When La2MnPdO6 (P21/c) is calculated with r²SCAN+U, the formation energy is -2.62 eV/atom. We ran HSE06 on Rb2SbBrCl4 (C2) and found that its calculated least direct gap is 2.18 eV. When orthorhombic CuFe2S3 is calculated with r²SCAN linear response, mean field, the mean-field Néel temperature by linear response is 1438 K. When La2CoCrO6 (P2_1/c) is calculated with HSE06, the calculated least direct gap is 3.02 eV and the density is 7.13 g/cm³. We ran an optimally tuned hybrid (PBE-based) on TlB2F7 (P3_1) and found that its tuned share of exact exchange at short range is 64.9 % and its spread of the Wannier function that it's tuned on is 1.13 Å². When Ta2VC2 (R-3m) is calculated with r²SCAN+rVV10, the density is 12.29 g/cm³, the energy above competing phases is 64 meV/atom, the cohesive energy is 8.05 eV/atom and the states at Fermi level is 0.32 per eV per atom. We ran r2SCAN on KSi2As2 (C2/m) and found that its formation energy is -0.37 eV/atom. We ran r²SCAN+rVV10 on NaMnF4 (C2/m) and found that its formation energy is -2.96 eV/atom. We ran r²SCAN+D4 on PtSeI (P2_1/m) and found that its volume is 28.9 Å³/atom. We ran r2SCAN on Pb2SnF6 (C2/c) and found that its calculated least direct gap is 4.08 eV. We ran HSEsol on Ba2PI (R-3m) and found that its volume is 39.2 Å³/atom. We ran r2SCAN on Y2CuTe3Cl (P3m1) and found that its calculated least direct gap is 1.12 eV.